Computed values

Task: estimate the r2SCAN meta-GGA result for an In atom (with a share of the trapped electrons; neighbours O at 2.05, 2.15, 2.21 and 2.24 Å; nearest metal Ga at 2.60 Å; 4.67 Å from the defect) at an O vacancy holding one H (charge -1; as H on metal; the missing O was bonded to 2 In, 1 Ga and 1 Zn; nearest metals In at 2.0 Å, Zn at 2.0 Å, Ga at 2.5 Å, In at 2.6 Å and Zn at 3.1 Å) in amorphous In-Ga-Zn oxide (In:Ga:Zn = 1:3:6) (remark: a learned potential made the glass; the structure isn't a minimum in HSE06; metals trap two of the electrons, and in HSE06 such forms are almost never as stable as charge +1; includes a lasting rearrangement of the glass).
Answer: gain ΔNs in sphere-integrated s-state occupation, referenced to the same atom in the defect-free system 0.09

Q: What does r2SCAN meta-GGA give for a Ga atom (with a share of the trapped electrons; neighbours O at 1.87, 1.88 and 1.93 Å; nearest metal In at 2.66 Å; 2.78 Å from the defect) at interstitial H (charge -1; as a hydroxyl; nearest metals Zn at 2.4 Å, Zn at 2.4 Å, Zn at 2.5 Å, In at 2.7 Å and Ga at 2.8 Å) in amorphous InGaZnO4 (a-InGaZnO4) (remark: a learned potential made the glass; metals trap two of the electrons, and in HSE06 such forms are almost never as stable as charge +1; includes a lasting rearrangement of the glass)?
A: The gain ΔNs in sphere-integrated s-state occupation, referenced to the same atom in the defect-free system is 0.05.

Task: estimate the r2SCAN meta-GGA result for an In atom (with a share of the trapped electrons; neighbours O at 2.11, 2.14 and 2.15 Å; nearest metal Zn at 2.52 Å; 3.75 Å from the defect) at interstitial H (charge -1; as a hydroxyl; nearest metals Ga at 2.7 Å, Zn at 2.7 Å, In at 2.9 Å, In at 2.9 Å and In at 3.1 Å) in amorphous In-Ga-Zn oxide (In:Ga:Zn = 2:2:1) (remark: a learned potential made the glass; metals trap two of the electrons, and in HSE06 such forms are almost never as stable as charge +1).
Answer: gain ΔNs in sphere-integrated s-state occupation, referenced to the same atom in the defect-free system 0.20

Task: estimate the r2SCAN meta-GGA result for a Ga atom (with a share of the trapped electrons; neighbours O at 1.81, 1.88 and 1.89 Å; nearest metal In at 2.58 Å; 2.74 Å from the defect) at interstitial H (charge -1; as a hydroxyl; nearest metals Ga at 2.6 Å, Ga at 2.6 Å, Ga at 2.7 Å, Ga at 2.8 Å and Ga at 2.8 Å) in amorphous In-Ga-O with In:Ga = 1:5 (remark: a learned potential made the glass; metals trap two of the electrons, and in HSE06 such forms are almost never as stable as charge +1; includes a lasting rearrangement of the glass).
Answer: gain ΔNs in sphere-integrated s-state occupation, referenced to the same atom in the defect-free system 0.07

Q: What does r2SCAN meta-GGA give for an In atom (with a share of the trapped electrons; neighbours O at 2.10, 2.16, 2.20 and 2.56 Å; nearest metal In at 2.83 Å; 5.02 Å from the defect) at interstitial H (charge -1; as a hydroxyl; nearest metals Ga at 2.4 Å, Zn at 2.6 Å, Zn at 2.8 Å, In at 2.9 Å and Ga at 3.0 Å) in amorphous mixed oxide of indium, gallium and zinc in the atomic proportions 4:2:3 (remark: a learned potential made the glass; metals trap two of the electrons, and in HSE06 such forms are almost never as stable as charge +1)?
A: The gain ΔNs in sphere-integrated s-state occupation, referenced to the same atom in the defect-free system is 0.13.

Q: What does r2SCAN meta-GGA give for a Ga atom (with a share of the trapped electrons; neighbours O at 1.87, 1.87 and 1.96 Å; nearest metal Ga at 2.50 Å; 1.51 Å from the defect) at an O vacancy (charge 0; the missing O was bonded to 3 Ga; nearest metals Ga at 1.5 Å, Ga at 1.7 Å, Ga at 2.5 Å, In at 3.0 Å and Ga at 3.3 Å) in amorphous In-Ga-O with In:Ga = 1:1 (remark: a learned potential made the glass)?
A: The gain ΔNs in sphere-integrated s-state occupation, referenced to the same atom in the defect-free system is 0.10.

Task: estimate the r2SCAN meta-GGA result for an In atom (with a share of the trapped electrons; neighbours O at 2.08, 2.20 and 2.32 Å; nearest metal Zn at 2.61 Å; 1.65 Å from the defect) at an O vacancy (charge 0; the missing O was bonded to 2 In and 2 Zn; nearest metals Zn at 1.6 Å, In at 1.7 Å, In at 2.4 Å, Zn at 2.4 Å and Zn at 3.7 Å) in amorphous mixed oxide of indium, gallium and zinc in the atomic proportions 2:1:3 (remark: a learned potential made the glass).
Answer: gain ΔNs in sphere-integrated s-state occupation, referenced to the same atom in the defect-free system 0.17

Q: What does r2SCAN meta-GGA give for a Zn atom (with a share of the trapped electrons; neighbours O at 1.94, 2.03 and 2.07 Å; nearest metal Zn at 2.59 Å; 4.35 Å from the defect) at interstitial H (charge -1; as a hydroxyl; nearest metals Zn at 2.3 Å, Zn at 2.4 Å, Ga at 2.6 Å, Ga at 2.6 Å and Ga at 2.9 Å) in amorphous Ga-Zn-O with Ga:Zn = 1:2 (remark: a learned potential made the glass; metals trap two of the electrons, and in HSE06 such forms are almost never as stable as charge +1)?
A: The gain ΔNs in sphere-integrated s-state occupation, referenced to the same atom in the defect-free system is 0.06.

Q: What does r2SCAN meta-GGA give for an In atom (with a share of the trapped electrons; neighbours O at 2.12, 2.13, 2.15 and 2.35 Å; nearest metal Zn at 3.00 Å; 2.68 Å from the defect) at interstitial H (charge -1; as a hydroxyl; nearest metals In at 2.6 Å, In at 2.7 Å, In at 2.7 Å, In at 2.8 Å and In at 2.9 Å) in amorphous mixed oxide of indium, gallium and zinc in the atomic proportions 10:1:1 (remark: a learned potential made the glass; it may ionize in a larger cell; metals trap two of the electrons, and in HSE06 such forms are almost never as stable as charge +1)?
A: The gain ΔNs in sphere-integrated s-state occupation, referenced to the same atom in the defect-free system is 0.07.

Q: What does r2SCAN meta-GGA give for a Zn atom (with a share of the trapped electrons; neighbours O at 1.93, 1.95 and 2.13 Å; nearest metal In at 2.64 Å; 1.68 Å from the defect) at an O vacancy (charge 0; the missing O was bonded to 3 In and 1 Zn; nearest metals Zn at 1.7 Å, In at 2.1 Å, In at 2.1 Å, In at 2.6 Å and In at 3.5 Å) in amorphous In-Ga-Zn oxide (In:Ga:Zn = 2:1:1) (remark: a learned potential made the glass)?
A: The gain ΔNs in sphere-integrated s-state occupation, referenced to the same atom in the defect-free system is 0.05.

Q: What does r2SCAN meta-GGA give for an In atom (with a share of the trapped electrons; neighbours O at 2.16, 2.19 and 2.25 Å; nearest metal In at 3.01 Å; 1.9 Å from the defect) at an O vacancy (charge 0; the missing O was bonded to 3 In; nearest metals In at 1.9 Å, In at 2.5 Å, In at 2.5 Å, In at 3.1 Å and In at 3.3 Å) in amorphous In-Zn-O with In:Zn = 5:1 (remark: a learned potential made the glass; it may ionize in a larger cell)?
A: The gain ΔNs in sphere-integrated s-state occupation, referenced to the same atom in the defect-free system is 0.22.

Q: What does r2SCAN meta-GGA give for a Ga atom (with a share of the trapped electrons; neighbours O at 1.82, 1.89 and 1.90 Å; nearest metal Zn at 2.41 Å; 2.09 Å from the defect) at an O vacancy holding one H (charge -1; as H on metal; the missing O was bonded to 2 Ga and 2 Zn; nearest metals Zn at 1.9 Å, Ga at 2.1 Å, Ga at 2.1 Å, Zn at 2.2 Å and Zn at 3.2 Å) in amorphous Ga-Zn-O with Ga:Zn = 1:1 (remark: a learned potential made the glass; metals trap two of the electrons, and in HSE06 such forms are almost never as stable as charge +1)?
A: The gain ΔNs in sphere-integrated s-state occupation, referenced to the same atom in the defect-free system is 0.07.